Computed values

cubic Ge1 Pt1 Te1(001) slab (P213, #198), 12.5 Å film by r2SCAN => average nearest-neighbor distance ⟨dNN⟩ 2.520 Å, vertical distance between the film's topmost and bottommost nuclei 11.12 Å, shortest nearest-neighbor distance 2.384 Å
orthorhombic Ir3 W1(100) slab (Pmmn, #59), 8.7 Å film by r2SCAN => average nearest-neighbor distance ⟨dNN⟩ 2.619 Å, vertical distance between the film's topmost and bottommost nuclei 6.561 Å, shortest nearest-neighbor distance 2.587 Å
tetragonal Ir1 V8(110) slab (I4/mmm, #139), 12.6 Å film by r2SCAN => average nearest-neighbor distance ⟨dNN⟩ 2.533 Å, vertical distance between the film's topmost and bottommost nuclei 10.53 Å, shortest nearest-neighbor distance 2.496 Å
tetragonal Co1 Fe4 Ni2 Pd1(100) slab (I4mm, #107), 7.2 Å film by PBEsol => average nearest-neighbor distance ⟨dNN⟩ 2.428 Å, vertical distance between the film's topmost and bottommost nuclei 5.685 Å, shortest nearest-neighbor distance 2.374 Å